First-principles data

LaCuAu (P-6m2); r²SCAN; electric field gradient (EFG) Vzz at lanthanum nuclei: -0.94 ×10²¹ V/m²; absolute value of the nuclear quadrupole coupling constant of lanthanum: 4.69 MHz; max. NQR freq. (La): 1.00 MHz
Mg3Au2Sn (P4/mmm); r²SCAN; electric field gradient (EFG) Vzz at gold nuclei: 2.59 ×10²¹ V/m²; (Vxx − Vyy)/Vzz at the Au site: 0.00; absolute value of the nuclear quadrupole coupling constant of gold: 34.3 MHz; max. NQR freq. (Au): 17.2 MHz
Ti2IrPt (P4/mmm); r²SCAN; electric field gradient (EFG) Vzz at iridium nuclei: 5.00 ×10²¹ V/m²; (Vxx − Vyy)/Vzz at the Ir site: 0.00
HgSnCl4 (C2/c); r2SCAN+rVV10; electric field gradient (EFG) Vzz at mercury nuclei: -50.7 ×10²¹ V/m²; (Vxx − Vyy)/Vzz at the Hg site: 0.11; absolute value of the nuclear quadrupole coupling constant of mercury: 474 MHz; max. NQR freq. (Hg): 238 MHz
TlLaHgTe3 (Cmcm); r2SCAN+rVV10; electric field gradient (EFG) Vzz at mercury nuclei: -11.7 ×10²¹ V/m²; (Vxx − Vyy)/Vzz at the Hg site: 0.50; absolute value of the nuclear quadrupole coupling constant of mercury: 109 MHz; max. NQR freq. (Hg): 56.7 MHz
Pd4Ag4Au (I4/mmm); r²SCAN; electric field gradient (EFG) Vzz at gold nuclei: 6.26 ×10²¹ V/m²; (Vxx − Vyy)/Vzz at the Au site: 0.00; absolute value of the nuclear quadrupole coupling constant of gold: 82.8 MHz; max. NQR freq. (Au): 41.4 MHz
Li3AgNp2Se6 (C2/m); r²SCAN; electric field gradient (EFG) Vzz at silver nuclei: 1.26 ×10²¹ V/m²; (Vxx − Vyy)/Vzz at the Ag site: 0.51
La12InGe5 (Immm); r²SCAN; electric field gradient (EFG) Vzz at indium nuclei: -7.40 ×10²¹ V/m²; (Vxx − Vyy)/Vzz at the In site: 0.85; absolute value of the nuclear quadrupole coupling constant of indium: 138 MHz; max. NQR freq. (In): 21.6 MHz
La4IrAsSe2 (P2/m); r2SCAN+rVV10; electric field gradient (EFG) Vzz at iridium nuclei: 38.9 ×10²¹ V/m²; (Vxx − Vyy)/Vzz at the Ir site: 0.24; absolute value of the nuclear quadrupole coupling constant of iridium: 767 MHz; max. NQR freq. (Ir): 387 MHz
ZrPd14Au (P4/mmm); r²SCAN; electric field gradient (EFG) Vzz at gold nuclei: 2.53 ×10²¹ V/m²; (Vxx − Vyy)/Vzz at the Au site: 0.00; absolute value of the nuclear quadrupole coupling constant of gold: 33.5 MHz; max. NQR freq. (Au): 16.8 MHz
Rh5Pt4Ga4 (I4/m); r²SCAN; electric field gradient (EFG) Vzz at platinum nuclei: -4.73 ×10²¹ V/m²; (Vxx − Vyy)/Vzz at the Pt site: 0.60
Rh3PtGe2 (Pmc21); r²SCAN; electric field gradient (EFG) Vzz at platinum nuclei: -5.68 ×10²¹ V/m²; (Vxx − Vyy)/Vzz at the Pt site: 0.10
AuAlS2 (C2/c); r²SCAN; electric field gradient (EFG) Vzz at gold nuclei: -40.2 ×10²¹ V/m²; (Vxx − Vyy)/Vzz at the Au site: 0.20; absolute value of the nuclear quadrupole coupling constant of gold: 532 MHz; max. NQR freq. (Au): 268 MHz
Mg3Pd12Pt (P4/mmm); r²SCAN; electric field gradient (EFG) Vzz at platinum nuclei: -6.58 ×10²¹ V/m²; (Vxx − Vyy)/Vzz at the Pt site: 0.00
BaPdAuGe2 (P4/nmm); r²SCAN; electric field gradient (EFG) Vzz at palladium nuclei: -0.33 ×10²¹ V/m²; (Vxx − Vyy)/Vzz at the Pd site: 0.00
Pt3Ga2 (P63/mmc); r²SCAN; electric field gradient (EFG) Vzz at platinum nuclei: -21.1 ×10²¹ V/m²; (Vxx − Vyy)/Vzz at the Pt site: 0.69
Ca4PtAu (C2/c); r²SCAN; electric field gradient (EFG) Vzz at platinum nuclei: -13.0 ×10²¹ V/m²; (Vxx − Vyy)/Vzz at the Pt site: 0.56; electric field gradient (EFG) Vzz at gold nuclei: 7.29 ×10²¹ V/m²; (Vxx − Vyy)/Vzz at the Au site: 0.00; absolute value of the nuclear quadrupole coupling constant of gold: 96.4 MHz; max. NQR freq. (Au): 48.2 MHz
IrZnGe2 (Cmcm); r²SCAN; electric field gradient (EFG) Vzz at iridium nuclei: 9.29 ×10²¹ V/m²; (Vxx − Vyy)/Vzz at the Ir site: 0.80; absolute value of the nuclear quadrupole coupling constant of iridium: 183 MHz; max. NQR freq. (Ir): 101 MHz
Ca2AuAl7 (P-4m2); r²SCAN; electric field gradient (EFG) Vzz at gold nuclei: -10.7 ×10²¹ V/m²; (Vxx − Vyy)/Vzz at the Au site: 0.00
SrCa2Zn (Cmcm); r²SCAN; electric field gradient (EFG) Vzz at strontium nuclei: -2.60 ×10²¹ V/m²; (Vxx − Vyy)/Vzz at the Sr site: 0.68; absolute value of the nuclear quadrupole coupling constant of strontium: 19.2 MHz; max. NQR freq. (Sr): 3.08 MHz; electric field gradient (EFG) Vzz at calcium nuclei: -0.93 ×10²¹ V/m²; (Vxx − Vyy)/Vzz at the Ca site: 0.68
BaMg2PtZn (I4mm); r²SCAN; electric field gradient (EFG) Vzz at platinum nuclei: -18.3 ×10²¹ V/m²; (Vxx − Vyy)/Vzz at the Pt site: 0.00
Fe2Pd3Pt2 (C2/m); r²SCAN; electric field gradient (EFG) Vzz at platinum nuclei: 8.38 ×10²¹ V/m²; (Vxx − Vyy)/Vzz at the Pt site: 0.24
Hf5Mn4Ir (P4/mmm); r²SCAN; electric field gradient (EFG) Vzz at iridium nuclei: -17.8 ×10²¹ V/m²; (Vxx − Vyy)/Vzz at the Ir site: 0.00; absolute value of the nuclear quadrupole coupling constant of iridium: 352 MHz; max. NQR freq. (Ir): 176 MHz
orthorhombic M-type lanthanum hexaferrite; r2SCAN+U; electric field gradient (EFG) Vzz at lanthanum nuclei: -9.90 ×10²¹ V/m²; (Vxx − Vyy)/Vzz at the La site: 0.75; absolute value of the nuclear quadrupole coupling constant of lanthanum: 49.3 MHz; max. NQR freq. (La): 9.93 MHz